Computed values

- bare Ni(111), ordered monolayer of the carboxylic acid C13H23F3O2 (R-COOH → RCOO* + ½ H2, R = 12,12,12-trifluorododecyl), 4.81 molecules per nm², 1 per cell: rev-vdW-DF2 (remark: not checked against measurements; uncertain by about 0.2 μB) coating-induced spin moment change of the ferromagnetic slab 0.2 μB per molecule
- bare Co(0001), ordered monolayer of the alcohol C10H5F17O (R-OH → RO* + ½ H2, R = 1H,1H,2H,2H-perfluorodecyl), 3.81 molecules per nm², 2 per cell: optB88-vdW on rev-vdW-DF2 geometries (remark: not checked against measurements; uncertain by about 0.2 μB) coating-induced spin moment change of the ferromagnetic slab 0.0 μB per molecule